DFT results

- ZrSn2Te6 in R-3: DFT (LDA) formation energy -0.3 eV/atom